DFT results

GaMe3 adsorbed on dried amorphous SiO2, with strained, exposed Si and 1.4 free OH per nm², coverage 0.69 per nm², reacted: split into GaC2H6 (on O) and CH3 (on Si), 1 Ga-C bond opened by r2SCAN+rVV10 (remark: this method missed its lab check; one small patch, and a learned potential made the glass; the surface is metastable, as it has a lower form; other products may be lower) => adsorption energy with surface reaction, referenced to the gas-phase molecule (exothermic negative) -3.18 eV